Computed values

compound	functional	remark	n-type Schottky barrier [eV]	p-type Schottky barrier [eV]
1L-MoTe2 on a W(100) electrode	r2SCAN+rVV10 with HSE06 band edges	the sheet didn't stay whole; this method failed a lab check: a barrier's change between two contacts, against spectra	0.708	0.668
Im-3m Ta(100) on P21/c HfO2(11-1)	r2SCAN+rVV10 with HSE06 band edges	this method failed a lab check: a barrier's change between two metals on one substrate	1.35	4.32
tetragonal TiAlN2(001) [rock salt (100)] deposited on cubic ZnGa2O4(100)	r2SCAN+rVV10 with HSE06 band edges	this method failed a lab check: a barrier's change between two metals on one substrate	0.154	4.27
1L-HfS2 on a Nb2CS2 electrode	r2SCAN+rVV10 with HSE06 band edges	this method failed a lab check: a barrier's change between two contacts, against spectra	0.786	1.27